DFT results

r2SCAN+rVV10 gives the ligand transfer F* + Sn(acac)2 → acac* + SnF(acac), which hands acac to a top Hf atom (originally bonded to 6 F) on amorphous HfF$_4$ (A = 1.39 nm² per surface cell) (remark: one site of one small amorphous model) a length of the new O-Hf bond in the product of 2.06 Å.